DFT results

| Formula | Space group | System | Functional | Remark | Result |
|---|---|---|---|---|---|
| Si$_{2}$N$_{2}$O/Si(001) stack | - | Si atom (bonded to 1 H at 1.47 Å, 1 O at 1.66 Å and 2 N at 1.70 to 1.71 Å; 2.1 Å from the defect's centre; 3.5 Å into the amorphous Si2N2O from the interface) at an N vacancy (charge 0; spin moment 1 μB; 2.7 Å into the amorphous Si2N2O from the interface) in a stack | PBEsol ΔSCF on HSE06 geometries | atoms' shifts narrowly missed their lab check; one small model of the interface; atoms move off their sites; the frozen core made Si's shifts 12% too large in test molecules | initial-state part of the Si 2p shift (relative to the same atom without the defect) 0.06 eV; final-state (screening) part of the Si 2p shift (relative to the same atom without the defect) -0.03 eV |
| pristine cobalt (0001) substrate | - | Cl atom (in BCl2; bonded to B, and to Co of the surface; one of 2 alike) of the adsorbed product of the step BCl3 → BCl2* + Cl*, coverage 1.19 per nm² | PBEsol ΔSCF on r2SCAN+rVV10 geometries | not checked against measurements; the product may have lower forms | core-level Cl 2p3/2 binding-energy shift (relative to Cl bonded to B in gaseous BCl3, after adding the adsorbate-free surface's work function) -2.65 eV |
| AlH2(hfac) adsorbed on Al/Cu-terminated θ-CuAl2(101) | - | hfac: hexafluoroacetylacetonate | RPBE//rev-vdW-DF2 | the same calculation in rev-vdW-DF2 missed its lab check | adsorption energy (negative if bound) -0.30 eV; formation energy (against Al(s), H2O(g), CH4(g), HF(g) and H2(g)) 10.20 eV |
| aqueous conversion of [Ge(C3H2O4)(H2O)] (trigonal pyramidal, singlet, ligand bound by 2 carboxyl O) to [Ge(C3H3O4)(OH)(H2O)] (trigonal pyramidal, singlet, ligand bound by 1 carboxyl O, protonated at carboxyl O) | - | balanced by liquid water; ligand, in any protonation state: malonate | ωB97M-V/SMD//B3LYP-D4 with no outer waters | not checked against measurements | standard Gibbs energy change at 25 °C 15.1 kJ/mol |
| reactant complex of the gas-phase abstraction Ru(chd)(CO)3 + Br → Ru(cyclo[CH2CHCHCHCHCH])(CO)3 + HBr | - | doublet; chd: 1,3-cyclohexadiene | ωB97X-D3(BJ) (ωB97X-V for some structures) | - | entropy at 298 K and 1 bar relative to the separated reactants -93.4 J/(mol K) |
| a-InGaZnO$_{4}$ (cooling rate 3 K/ps) | - | O atom (bonded to 2 In and 1 Zn at 1.87 to 2.10 Å), defect-free, quenched sample 6 | r2SCAN | such values missed their lab check; a learned potential made the glass | quadrupole coupling C_Q of ¹⁷O 3.54 MHz; field-gradient asymmetry η 0.32 |
| t-phase (P42/nmc) HfO$_{2}$ with La and Si dopants on 12.5% and 6.25% of the cation sites and compensating vacancies on 3.12% of the O sublattice | - | stress-free, one quasi-random Hf26La4Si2O62 cell | r2SCAN | not checked against measurements; the tetragonal cell is distorted, and is tetragonal only on average | shortest edge of the pseudocubic cell 5.136 Å; middle edge of the pseudocubic cell 5.186 Å; longest edge of the pseudocubic cell 5.193 Å |
| cubic Y2O3 | Ia-3 | vacancy of O next to a vacancy of Y, charge -2, spin 1/2, on the Y site with 6 O at a mean 2.28 Å, about C1 symmetry, nucleus: Y with 5 O at 2.11 to 2.34 Å, 3.7 Å from the atom with the most spin | DD-PBE0 on HSE06 geometries | - | net spin on the atom (in its Voronoi cell) 0.135 electrons |
| vanadium nitride | P$\bar{6}$m2 | vanadium-site Zr | RPBE on r2SCAN geometries | not checked against measurements | solution energy (against bulk Zr and bulk V) 1.12 eV |
| monoclinic HfO2 | P21/c | C on O's site next to Y on Hf's site, charge +2, spin 1/2, on the O site with 3 Hf at a mean 2.08 Å, about C1 symmetry, nucleus: Y with 6 O at 2.14 to 2.29 Å and 1 C at 2.66 Å, part of the defect, 2.66 Å from the atom with the most spin | r2SCAN on HSE06 geometries | - | net spin on the atom (in its Voronoi cell) -0.001 electrons |
| F on O's site in amorphous Ga-Zn oxide (Ga:Zn = 2:1) | - | at an O site originally bonded to Ga at 1.80 Å, Ga at 1.84 Å, Zn at 2.13 Å | DD-PBE0 | a learned potential made the glass; not checked against measurements; one site in one model | Fermi level, counted upwards from the conduction band minimum, at which the ion takes two electrons and parts into a neutral O vacancy and a distant ion (charge +1) -0.65 eV |
| amorphous In-Ga mixed oxide with a molar In-to-Ga ratio of 1:5 | - | O atom (bonded to 1 In and 2 Ga; 2.22 Å from the defect) at an O vacancy holding one H (charge -1; as H on metal; the missing O was bonded to 1 In and 2 Ga; nearest metals Ga at 1.3 Å, Ga at 1.8 Å, In at 2.4 Å, Ga at 3.1 Å and Ga at 3.6 Å) | LAK on r2SCAN geometries | such values missed their lab check; a learned potential made the glass; the structure isn't a minimum in HSE06; it may ionize in a larger cell; metals trap two of the electrons, and in HSE06 such forms are almost never as stable as charge +1 | quadrupole coupling C_Q of ¹⁷O 4.42 MHz |